DFT results

P21/c-phase HfO<sub>2</sub> with an uncompensated oxygen-vacancy concentration of 3.12% of oxygen sites (Hf<sub>32</sub>O<sub>62</sub> supercell in its lowest-energy orientation, clamped to the +2% biaxially strained (001) plane of the polar phase) was studied in r²SCAN (remark: not checked against measurements), where its smallest pseudocubic lattice constant equals 5.121 Å, its b<sub>pc</sub> (a<sub>pc</sub> ≤ b<sub>pc</sub> ≤ c<sub>pc</sub>) equals 5.128 Å and its long-axis lattice parameter of the pseudocubic cell equals 5.350 Å.